First-principles data

| compound | space group | theory | remark | volume [Å3/atom] |
|---|---|---|---|---|
| tetragonal Y8Ni4AlGa3 | No. 139 | DFT-PBEsol | - | 20.4 |
| cubic TiTcCoSn | No. 216 | DFT-r2SCAN | - | 14.8 |
| rhombohedral TiTa2Nb3Ge3 | No. 146 | DFT-r2SCAN | - | 18.1 |
| tetragonal TaPd2Cu | No. 139 | PET-OMAD-S (machine-learned potential) | - | 14.3 |
| trigonal Ca2H3Br | No. 164 | DFT-r2SCAN | - | 15.1 |
| tetragonal Ag4Cu | No. 129 | DFT-r2SCAN | - | 16.2 |
| CoAu8 | I4/mmm | r²SCAN+rVV10 | not the ground state | 16.7 |
| monoclinic SrCaHf2Sb4 | No. 10 | DFT-PBEsol | - | 27.9 |
| triclinic Ca4PdPt3In2 | No. 1 | DFT-PBEsol | - | 22.1 |
| hexagonal Mg3CuAl3Ge2 | No. 189 | DFT-r2SCAN | - | 17.2 |
| FeNi5 | Cmmm | DFT-PBEsol | - | 10.5 |
| monoclinic Ba3Hf3As5P | No. 8 | DFT-PBEsol | - | 25.2 |
| hexagonal YCr6Ge6 | No. 191 | MACE-MPA-0 (machine-learned potential) | - | 14.5 |
| monoclinic Ag2IrCu21 | No. 10 | DFT-HSE06 | - | 12.6 |
| orthorhombic PtPd5GeSi2 | No. 38 | SevenNet-l3i5 (machine-learned potential) | - | 15.0 |
| orthorhombic FeAg5PdCu2 | No. 42 | MACE-MPA-0 (machine-learned potential) | - | 15.9 |